Simulation summary

According to r²SCAN+rVV10, SnF4 adsorbate on the (101) surface of α-cristobalite SiO2 with a single silanol coverage of 4.9 per nm² (coverage 0.61 per nm², intact) has an E_def,surf of 0.46 eV, a molecular deformation energy on adsorption of 0.82 eV, an adsorbate-surface interaction energy E_int at the adsorbed geometry of -3.00 eV, a nonlocal dispersion contribution to the adsorption energy of -0.24 eV, a ΔZPE_ads of 0.04 eV and a highest normal-mode wavenumber of the adsorbate in the harmonic approximation of 675 cm^-1.

According to r²SCAN+rVV10, imidazole adsorbed on amorphous Al2O3 with 7.2 OH per nm² (coverage 0.90 per nm², intact) (remark: one small patch, and a learned potential made the glass; the surface is metastable, as it has a lower form) has an E_def,surf of 0.66 eV, a molecular deformation energy on adsorption of 0.05 eV, an adsorbate-surface interaction energy E_int at the adsorbed geometry of -2.26 eV and a nonlocal dispersion contribution to the adsorption energy of -0.26 eV.